Calculated properties

DFT-r2SCAN predicts that Mg at the Σ5 (310)[001] symmetric tilt grain boundary of Cu (fcc) (on Cu sites, solute coverage 4.95 atoms/nm²) has a nearest-neighbor Mg-Cu distance (shortest) of 2.65 angstrom, a Bader partial charge on the Mg solute of 1.60 e and an expansion normal to the boundary relative to the clean boundary of 0.21 angstrom.